DFT results

- Pb2ZnBr5Cl (Cm, No. 8): r2SCAN calculated density 5.430 g/cm³, ⟨dNN⟩ 2.718 Å, unit-cell edge length a 16.25 Å, lattice constant b 4.158 Å, lattice constant c 8.282 Å, interaxial angle β in the conventional cell 91.65 degrees
- Al5RhLa (P4/mmm, No. 123): r2SCAN calculated density 4.628 g/cm³, ⟨dNN⟩ 2.706 Å, unit-cell edge length a 4.361 Å, lattice constant c 7.108 Å, mean Rh-site bond distance (CN = 8) 2.555 Å